{"compound": "pristine RuAl (110) facet", "system": "surface Ru atom (bonded to H, 6 Al and 4 Ru, and to Si of the adsorbate; 0.1 Å above the adsorbate-free surface's top heavy atom; one of 2 alike) beside reacted SiH3(NiPr2) (split into C6H15NSi (on Al and Ru) and 2 × H (on Ru)), θ = 1.00 nm⁻²", "method": "RPBE ΔSCF on r²SCAN+rVV10 geometries", "remark": "its lab check passed, but had no case like this; other products may be lower", "binding energy offset of the ruthenium 3d5/2 photoemission peak from the substrate's own peak [eV]": 0.26}
{"compound": "clean Ru(0001)", "system": "Ru atom (bonded to 6 C, and to 3 Ru of the surface) of intact adsorbed (2,4-dimethylpentadienyl)(ethylcyclopentadienyl)ruthenium, θ = 0.99 nm⁻²", "method": "PBEsol ΔSCF on r²SCAN+rVV10 geometries", "remark": "not checked against measurements; partly dissociated, with a bond stretched by over 18%; less sure for a transition metal in a compound", "core-level Ru 3d5/2 binding-energy shift (relative to Ru bonded to 10 C in gaseous Ru(EtCp)(dmpd), after adding the adsorbate-free surface's work function) [eV]": -0.62}
{"compound": "gaseous bis(ethylcyclopentadienyl)ruthenium (Ru(EtCp)2)", "system": "Ru atom (bonded to 10 C), one molecule in free space", "method": "RPBE ΔSCF on r²SCAN+rVV10 geometries", "remark": "its lab check passed, but lacked some of these elements; less sure for a transition metal in a compound", "core-level Ru 3d5/2 binding-energy shift (relative to Ru bonded to 10 C in gaseous RuCp2) [eV]": -0.29}
{"compound": "H–Si(100)(2×1) with one Si–H bond per dimer atom", "system": "Ru atom (in O3Ru; bonded to 3 O, and to 2 Si of the surface) of reacted RuO4 (split into O2Ru (on Si) and 2 × O (on Si)), θ = 0.85 nm⁻²", "method": "HSE06 ΔSCF on r²SCAN+rVV10 geometries", "remark": "not checked against measurements; other products may be lower; less sure, as electrons probably drifted into a level that the hole pulls down; less sure for a transition metal in a compound", "ruthenium 3d5/2 core-electron binding energy shift (ΔCEBE) from Ru bonded to 4 O in gaseous RuO4 [eV]": -11.82}
{"compound": "hydroxyl-covered monoclinic HfO2(-111) with OH densities of 2.3 nm⁻² (terminal) and 2.3 nm⁻² (bridging)", "system": "Ru atom (in C7H9Ru; bonded to 5 C, and to 3 O and Hf of the surface) of the adsorbed product of the step O-H* + Ru(EtCp)2 → O-Ru(EtCp)* + EtCpH, θ = 0.76 nm⁻²", "method": "HSE06 ΔSCF on r²SCAN+rVV10 geometries", "remark": "not checked against measurements; the product may have lower forms; less sure for a transition metal in a compound", "core-level Ru 3d5/2 binding-energy shift (relative to Ru bonded to 10 C in gaseous Ru(EtCp)2) [eV]": 0.38}
{"compound": "clean W(110)", "system": "Ru atom (in C5H5Ru; bonded to 5 C, and to 4 W of the surface) of the adsorbed product of the step RuCp2 → Ru(C5H5)* + C5H5*, θ = 0.88 nm⁻²", "method": "PBEsol ΔSCF on r²SCAN+rVV10 geometries", "remark": "not checked against measurements; the product may have lower forms; less sure for a transition metal in a compound", "core-level Ru 3d5/2 binding-energy shift (relative to Ru bonded to 10 C in gaseous RuCp2, after adding the adsorbate-free surface's work function) [eV]": -1.22}
{"compound": "clean C54 TiSi2(001) surface", "system": "Ru atom (bonded to 6 C, and to 2 Si and 2 Ti of the surface) of intact adsorbed RuCp2, θ = 0.64 nm⁻²", "method": "r²SCAN ΔSCF on r²SCAN+rVV10 geometries", "remark": "not checked against measurements; the thin slab distorts; the surface is metastable, as it has a lower form; partly dissociated, with a bond stretched by over 18%; less sure for a transition metal in a compound", "core-level Ru 3d5/2 binding-energy shift (relative to Ru bonded to 10 C in gaseous RuCp2, after adding the adsorbate-free surface's work function) [eV]": -1.88, "initial-state part of the Ru 3d5/2 shift (relative to Ru bonded to 10 C in gaseous RuCp2, after adding the adsorbate-free surface's work function) [eV]": 0.99, "final-state (screening) part of the Ru 3d5/2 shift (relative to Ru bonded to 10 C in gaseous RuCp2, after adding the adsorbate-free surface's work function) [eV]": -2.87}
{"compound": "α-cristobalite SiO2(101) with 4.9 single silanols per nm²", "system": "Ru atom (in H3N2Ru; bonded to 2 N, and to 2 O of the surface) of the adsorbed product of the step O-Ru(C5H5)* + N2H4 → O-Ru(NHNH2)* + CpH (earlier: RuCp2 binds at O-H and loses Cp as CpH), coverage 0.61 per nm²", "method": "PBEsol ΔSCF on r²SCAN+rVV10 geometries", "remark": "not checked against measurements; the product may have lower forms; about the mean of a spin-split line; less sure for a transition metal in a compound", "core-level Ru 3d5/2 binding-energy shift (relative to Ru bonded to 10 C in gaseous RuCp2) [eV]": 0.85}
{"compound": "clean Mo(110)", "system": "Ru atom (bonded to 6 C, and to 4 Mo of the surface) of intact adsorbed Ru(EtCp)2, θ = 0.89 nm⁻²", "method": "RPBE ΔSCF on r²SCAN+rVV10 geometries", "remark": "not checked against measurements; partly dissociated, with a bond stretched by over 18%; less sure for a transition metal in a compound", "core-level Ru 3d5/2 binding-energy shift (relative to Ru bonded to 10 C in gaseous Ru(EtCp)2, after adding the adsorbate-free surface's work function) [eV]": -1.26}